- fcc gold: WC density of states within about 0.2 eV of the Fermi level 0.287 states/eV per atom, mean Fermi velocity 13.25 10⁵ m/s, Drude plasma energy (mean over directions) 8.868 eV, resistivity times mean free path, ρλ (mean over directions) 8.405 10⁻¹⁶ Ω m² [expt.: plasma energy 8.6 eV (Drude fit to optical data)]
- Au2InAg (Pmm2): WC density of states within about 0.2 eV of the Fermi level 0.344 states/eV per atom, mean Fermi velocity 9.732 10⁵ m/s
- CrNb3 (P4/mmm): HISS density of states within about 0.2 eV of the Fermi level 0.797 states/eV per atom, mean Fermi velocity 5.523 10⁵ m/s
- HfPtAgCu (I-4m2): r2SCAN meta-GGA density of states within about 0.2 eV of the Fermi level 0.442 states/eV per atom, mean Fermi velocity 3.395 10⁵ m/s, Drude plasma energy (mean over directions) 3.354 eV, Drude plasma energy (in the basal plane) 3.773 eV, Drude plasma energy (along c) 2.296 eV, resistivity times mean free path, ρλ (mean over directions) 20.43 10⁻¹⁶ Ω m²
- Ta2PtPd (Cmmm): r2SCAN+rVV10 density of states within about 0.2 eV of the Fermi level 0.607 states/eV per atom, mean Fermi velocity 5.674 10⁵ m/s
- Co2GaV (P4/mmm): r2SCAN-L density of states within about 0.2 eV of the Fermi level 0.693 states/eV per atom, mean Fermi velocity 2.117 10⁵ m/s, spin polarisation near the Fermi level 95.13 %, largest spin moment on one atom 0.828 μB
- Ga2NiCo (P4/mmm): DFT (PBEsol) density of states within about 0.2 eV of the Fermi level 0.579 states/eV per atom, mean Fermi velocity 4.271 10⁵ m/s, spin polarisation near the Fermi level -10.17 %, largest spin moment on one atom 0.559 μB
- SnV (P6/mmm): r2SCAN meta-GGA density of states within about 0.2 eV of the Fermi level 0.772 states/eV per atom, Drude plasma energy (mean over directions) 2.872 eV, Drude plasma energy (in the basal plane) 3.308 eV, Drude plasma energy (along c) 1.689 eV, resistivity times mean free path, ρλ (mean over directions) 17.29 10⁻¹⁶ Ω m², resistivity times mean free path, ρλ (in the basal plane) 13.22 10⁻¹⁶ Ω m²
- ZnCoRhTa (I-4m2), at 10 GPa: r2SCAN meta-GGA density of states within about 0.2 eV of the Fermi level 0.326 states/eV per atom, mean Fermi velocity 5.711 10⁵ m/s
- Zn2In7 (P-31m), cell parameters taken from In7Pb2: DFT (PBEsol) (remark: doubtful) density of states within about 0.2 eV of the Fermi level 0.561 states/eV per atom
- Ag2CaGe (R-3m): r2SCAN meta-GGA density of states within about 0.2 eV of the Fermi level 0.263 states/eV per atom, mean Fermi velocity 7.366 10⁵ m/s, Drude plasma energy (mean over directions) 4.159 eV, Drude plasma energy (in the basal plane) 4.699 eV, Drude plasma energy (along c) 2.778 eV, resistivity times mean free path, ρλ (mean over directions) 22.26 10⁻¹⁶ Ω m²
- LiAs3 (C2/m): rSCAN density of states within about 0.2 eV of the Fermi level 0.320 states/eV per atom, mean Fermi velocity 7.317 10⁵ m/s
- CuSr (R-3m), -1% uniaxial strain parallel to [0001]: HSE06 hybrid DFT density of states within about 0.2 eV of the Fermi level 0.463 states/eV per atom, mean Fermi velocity 6.091 10⁵ m/s, energy relative to the unstrained cell 0.276 meV/atom, uniaxial stress, positive in tension -0.316 GPa
- ScHfSn (P4/nmm): HSE06 hybrid DFT density of states within about 0.2 eV of the Fermi level 0.406 states/eV per atom, shear modulus (Hill average) 40.44 GPa, Young's modulus (Hill average) 105.3 GPa, elastic constant C11 123.8 GPa, elastic constant C12 89.16 GPa, elastic constant C13 45.96 GPa
- tetragonal diplatinum silicide: SCAN density of states within about 0.2 eV of the Fermi level 0.239 states/eV per atom, mean Fermi velocity 10.63 10⁵ m/s
- VGeO4 (I-4), -3% uniaxial strain along [001], other dimensions held: DFT (PBEsol) density of states within about 0.2 eV of the Fermi level 0.468 states/eV per atom, spin polarisation near the Fermi level 99.96 %, largest spin moment on one atom 0.739 μB, energy relative to the unstrained cell 2.505 meV/atom, uniaxial stress, positive in tension -1.344 GPa
- RhTi2 (I4/mmm), (100)-plane biaxial strain: -1%: HSE06 hybrid DFT density of states within about 0.2 eV of the Fermi level 0.319 states/eV per atom, mean Fermi velocity 5.528 10⁵ m/s, energy relative to the unstrained cell 3.348 meV/atom, mean in-plane stress, positive in tension -3.652 GPa
- NiPtRu4 (Cmmm): PBEsol+SOC density of states within about 0.2 eV of the Fermi level 0.973 states/eV per atom
- Mo2VNb (F-43m): LAK density of states within about 0.2 eV of the Fermi level 0.854 states/eV per atom, mean Fermi velocity 5.442 10⁵ m/s
- Ir2CaBaGe6 (Amm2), at 6 GPa: HSE06 hybrid DFT density of states within about 0.2 eV of the Fermi level 0.298 states/eV per atom
- GeSn2Se6 (C2/m): rVV10 density of states within about 0.2 eV of the Fermi level 0.230 states/eV per atom, shear modulus (Hill average) 14.40 GPa, Young's modulus (Hill average) 38.05 GPa, Poisson's ratio (Hill average) 0.321
- MnGaGe (P4/nmm), -1.2% biaxial strain in the (100) plane: DFT (PBEsol) density of states within about 0.2 eV of the Fermi level 0.634 states/eV per atom, spin polarisation near the Fermi level -60.36 %, largest spin moment on one atom 1.705 μB, energy relative to the unstrained cell 2.169 meV/atom, mean in-plane stress, positive in tension -2.309 GPa [expt.: unstrained MnGaGe (Cu2Sb type, P4/nmm): ordered moment 1.66 μB (for Mn, M(I) site)]
- La2C (P-3m1), cell parameters taken from Y2C: r2SCAN-L density of states within about 0.2 eV of the Fermi level 0.506 states/eV per atom, mean Fermi velocity 2.705 10⁵ m/s
- CuIrSc2 (Fm-3m), (110)-plane biaxial strain: +2.4%: DFT-LDA density of states within about 0.2 eV of the Fermi level 0.622 states/eV per atom, mean Fermi velocity 4.651 10⁵ m/s, energy relative to the unstrained cell 13.43 meV/atom, mean in-plane stress, positive in tension 5.467 GPa